Computed values

1. an O vacancy holding one H in amorphous In-Ta oxide (In:Ta = 5:1): HSE06 (remark: a learned potential made the glass; not checked against measurements; leaves out levels buried in the valence band) site-to-site spread (SD) of the occupied defect Kohn-Sham eigenvalue, charge state -1 0.20 eV
2. oxygen vacancy in amorphous In–Ga–Sn–O (In:Ga:Sn = 1:1:1): HSE06 (relaxed in HSE06) (remark: a learned potential made the glass; probably too shallow; leaves out levels buried in the valence band; some of its traps are shallow in r2SCAN, and may ionise in a larger cell) site-to-site spread (SD) of the occupied defect Kohn-Sham eigenvalue, charge state 0 0.29 eV